hexagonal La2O3, Al substitutional on La, charge +1, spin 1/2, about Cs symmetry, nucleus: La with 7 O at 2.34 to 2.80 Å, 2.8 Å from the atom with the most spin, mean of 2 alike
functional: r2SCAN on HSE06 geometries
remark: the isotropic part lacks core polarization
isotropic HFCC for lanthanum-139: -11.3 MHz
anisotropic ¹³⁹La hyperfine coupling constant b (A∥ = a + 2b): -1.14 MHz

sapphire (Al2O3), La substitutional on Al, charge +1, spin 1/2, about C1 symmetry, nucleus: La with 10 O at 2.14 to 3.05 Å, part of the defect, 4.12 Å from the atom with the most spin
functional: HSE06
remark: the isotropic part lacks core polarization
isotropic HFCC for lanthanum-139: 42.7 MHz
anisotropic ¹³⁹La hyperfine coupling constant b (A∥ = a + 2b): 51.7 MHz

monoclinic ZrO2 [P2_1/c], La substitutional on Zr, charge +1, spin 1, about C1 symmetry, nucleus: La with 7 O at 2.32 to 2.42 Å, part of the defect, 2.35 Å from the atom with the most spin
functional: HSE06
remark: a lower, rearranged state exists; the isotropic part lacks core polarization
isotropic HFCC for lanthanum-139: 88.8 MHz
anisotropic ¹³⁹La hyperfine coupling constant b (A∥ = a + 2b): -15.9 MHz

monoclinic HfO2, La substitutional on Hf adjacent to interstitial H, charge +1, spin 1/2, about C1 symmetry, nucleus: La with 7 O at 2.28 to 2.45 Å and 1 H at 2.85 Å, part of the defect, 2.34 Å from the atom with the most spin
functional: DD-PBE0 on HSE06 geometries
remark: the isotropic part lacks core polarization
isotropic HFCC for lanthanum-139: 124 MHz
anisotropic ¹³⁹La hyperfine coupling constant b (A∥ = a + 2b): 40.7 MHz

ordered Hf0.5Zr0.5O2 [Pc], La substitutional on Hf, polar orthorhombic phase, Hf and Zr in alternate (001) planes, charge +2, spin 3/2, about C1 symmetry, nucleus: La with 8 O at 2.29 to 2.95 Å, part of the defect, 4.66 Å from the atom with the most spin
functional: r2SCAN on HSE06 geometries
remark: a lower, rearranged state exists; the defect's images may have set the spin's place; the isotropic part lacks core polarization
isotropic HFCC for lanthanum-139: 52.6 MHz
anisotropic ¹³⁹La hyperfine coupling constant b (A∥ = a + 2b): 13.9 MHz